DFT results

r2SCAN+rVV10 run on Ge(100)-(2×1), with one H on each dimer atom, etch step (*Ge)2(*GeH)GeF + HF(g) + H2O(g) → (*Ge)2GeF2 + *GeH2 + H2O(g) (HF breaking the Ge-Ge dimer bond, with H2O as the proton's relay), 1.28 nm² cell finished: change in outward dipole moment per cell from the initial surface to the transition state = 0.35 e Å, transition-state Hirshfeld charge of the reacting fluorine atom = -0.16 e, transition-state Hirshfeld charge of the reacting oxygen atom = -0.11 e, outward surface dipole change per cell from before to after the step, with any gas-phase product removed = -0.03 e Å
r2SCAN molecular dynamics run on initially clean TiN(100) with 16.8 F atoms added per nm², recoil ejection of F from the surface, primary knock-on atom F in the topmost position, 1 F–Ti bond to the slab, directed along the normal toward vacuum, 0.71 nm² cell, 0 K (remark: not checked against measurements; the fragment may still share charge with the slab where its flight was stopped; from the kinematics of one elastic head-on hit from behind, so not a sputtering threshold) finished: E_min for He ions to deliver the threshold recoil = 10.1 eV, E_min for Ne ions to deliver the threshold recoil = 5.82 eV, E_min for Ar ions to deliver the threshold recoil = 6.65 eV, E_min for Kr ions to deliver the threshold recoil = 9.65 eV, E_min for Xe ions to deliver the threshold recoil = 13.2 eV, min. e-beam energy for threshold recoil = 48.1 keV
scalar-relativistic PBE0 run on isolated Co⁰–Zr⁰ atom pair, collision: head-on, energy: CM frame, electronic state: lowest found (remark: not checked against measurements) finished: distance of closest approach at 1 eV = 1.589 Å, distance of closest approach at 3 eV = 1.517 Å, distance of closest approach at 10 eV = 1.381 Å, distance of closest approach at 30 eV = 1.211 Å, distance of closest approach at 100 eV = 0.993 Å, distance of closest approach at 300 eV = 0.795 Å
rev-vdW-DF2 run on gaseous Sn(C8H21N2Si2)2 (C8H21N2Si2 has SMILES CC(=N[Si](C)(C)C)[N-][Si](C)(C)C), from the crystal with space group Pbcn, 4 formula units per primitive cell finished: net dipole moment = 1.55 D, mean Sn–N bond distance = 2.341 Å
r2SCAN with semicore states run on amorphous InGaZnO4 (cooled at 3 K/ps), O atom (bonded to 1 In, 1 Ga and 1 Zn at 1.84 to 2.12 Å), defect-free, quenched sample 7 (remark: such values missed their lab check; a learned potential made the glass; the sign means little, as η is near 1) finished: NQCC C_Q for ¹⁷O = -3.56 MHz
r2SCAN run on Ni3SrGe2 (space group P63/mmc, hexagonal) finished: a-axis lattice constant = 4.015 Å, length of lattice vector c = 14.249 Å
HSE06 run on aluminum substituting for gallium near the interface of amorphous Al2O3 on amorphous InGaZnO4, 2.2 Å from interface 1 on the amorphous InGaZnO4 side (remark: one site in one model; a metastable level; includes a wider rearrangement of the stack; this method missed its lab check) finished: thermodynamic transition level ε(+2/+1) relative to the valence band maximum of amorphous InGaZnO4 = 1.88 eV, thermodynamic transition level ε(+1/0) relative to the valence band maximum of amorphous InGaZnO4 = 0.89 eV
BEEF-vdW on rev-vdW-DF2 geometries run on clean monoclinic ZrO2(-111), ordered monolayer of the amine C8H19N (R-NH2 → RNH2*, R = octyl), molecular coverage 4.51 nm⁻², 2 per periodic cell (remark: this kind of calculation missed its lab check; such changes were mostly too negative) finished: work function change upon coating (vacuum level shift, no band bending) = -2.44 eV
r2SCAN run on ZnTe (space group F-43m), Fe on Zn's site at the coherent twin boundary on (111), a rotation twin, charge +1 (remark: not checked against measurements) finished: dopant segregation energy at the site closest to the fault plane, taken from the side of the polar fault with the lower dopant energy, negative values meaning segregation is favored = -0.009 eV
HSE06 on r2SCAN+rVV10 geometries run on TiO2 (α-PbO2 prototype, 8 f.u.) with 1 In-for-Ti and 1 Ta-for-Ti substitutions, most stable configuration found, fully relaxed cell (remark: the same calculation in r2SCAN+rVV10 missed its lab check; these methods wrongly put other TiO2 phases below rutile; the α-PbO2-type cell's phonons weren't tested) finished: energy difference ΔE relative to the rutile structure = -28.5 meV per formula unit
HSE06 run on 4H-SiC (space group P63mc), interstitial F, 4H polytype, charge -1 (remark: from a small supercell, whose images affect the defect strongly) finished: d_F–Si (3 nearest Si) = 1.86 Å, k_stretch(F–Si) for the 3 nearest Si atoms = 1.5 eV/Å², d_F–C (3 nearest C) = 2.25 Å, k_stretch(F–C) for the 3 nearest C atoms = 7.3 eV/Å², interatomic distance r between F and its 4th–6th closest C atoms = 2.28 Å, F–C stretching force constant for the 4th to 6th nearest C atoms = 7.9 eV/Å²
PBEsol run on fluorite-type cobalt disilicide (space group Fm-3m, cubic), Ti at the Co position (TiCo) (remark: not checked against measurements) finished: Ω_rel = 10.2 Å3, lower bound over defect orientations of the formation energy change per unit tensile biaxial strain in the (001) plane = -359 meV/%, biaxial strain coefficient of the defect formation energy ((001) plane, tensile positive), highest value over all orientations = 35 meV/%, strain derivative of the defect formation energy for uniaxial stress along [100] (tensile strain positive), minimum over defect orientations = -112 meV/%, rate of change of the formation energy with uniaxial-stress tensile strain along [100], highest value over orientations = 134 meV/%
transition-state theory on r2SCAN+rVV10 run on a single Cu adatom on Mo(110) with Pd in a quarter of its top layer (remark: not checked against measurements; the added element's arrangement is assumed) finished: adatom hop rate per path along the easy diffusion direction at 25 °C = 82000 s⁻¹, adatom hop rate per path along the easy diffusion direction at 100 °C = 2.5e+06 s⁻¹, adatom hop rate per path along the easy diffusion direction at 250 °C = 1.2e+08 s⁻¹, adatom hop rate per path along the easy diffusion direction at 400 °C = 1.1e+09 s⁻¹
PBE0-D3(BJ)//ωB97X-D3(BJ) run on gas-phase ion-pair formation e⁻ + CuH(hfac) → Cu(hfac)⁺ + H⁻ + e⁻, hfac: hexafluoroacetylacetonato (remark: not checked against measurements) finished: thermodynamic threshold (T = 0 K) = 9.85 eV
RPBE ΔSCF on r2SCAN+rVV10 geometries run on bare Ru(0001), C atom (in C2H6N; bonded to 3 H and N; C-N 1.44 Å) of the adsorbed product of the step Ta(NMe2)5 → Ta(NMe2)4* + NMe2*, coverage 0.99 per nm² (remark: not checked against measurements; the product may have lower forms) finished: shift in carbon 1s binding energy from that of carbon bonded to 3 H and N in gaseous pentakis(dimethylamino)tantalum, after addition of the adsorbate-free surface's work function = -0.24 eV
r2SCAN on r2SCAN+rVV10 geometries run on amorphous SiO2 with 4.1 Si-CH3 per nm², C atom (in a molecule with no bond to the surface; bonded to 2 O and C) of intact adsorbed CF3COOH, coverage 0.69 per nm² (remark: one small patch, and a learned potential made the glass) finished: net Bader charge of the carbon atom in the ground state = 1.75 e